Task: estimate the r²SCAN+U result for Rb2PuTa3O12 in R-3m.
Answer: zz component of the Rb electric-field-gradient tensor in its principal axis system 0.77 ×10²¹ V/m², electric field gradient asymmetry η at the rubidium nucleus 0.00, absolute value of eQV_zz/h at the rubidium nucleus 2.47 MHz, frequency of the uppermost Rb NQR line 1.24 MHz, zz component of the Ta electric-field-gradient tensor in its principal axis system 33.3 ×10²¹ V/m² and electric field gradient asymmetry η at the tantalum nucleus 0.02

Q: What does r²SCAN+rVV10 give for CaIn2Te4 in Cccm?
A: The zz component of the Ca electric-field-gradient tensor in its principal axis system is -0.94 ×10²¹ V/m², the electric field gradient asymmetry η at the calcium nucleus is 0.39, the absolute value of eQV_zz/h at the calcium nucleus is 0.932 MHz, the frequency of the uppermost Ca NQR line is 0.197 MHz, the zz component of the In electric-field-gradient tensor in its principal axis system is -4.42 ×10²¹ V/m² and the electric field gradient asymmetry η at the indium nucleus is 0.86.